Computed values

Compound	Space group	Case	Method	CQ(²⁵Mg) [MHz]	N↑ − N↓ in the atom's Voronoi cell [electrons]
MgO	Fm-3m	point defect Tc_{Mg}, charge +3, spin 1, about D4h symmetry, nucleus: Mg with 6 O at 2.03 to 2.18 Å, 3.06 Å from the atom with the most spin, mean of 8 alike	r2SCAN on HSE06 geometries	-2.85	0.004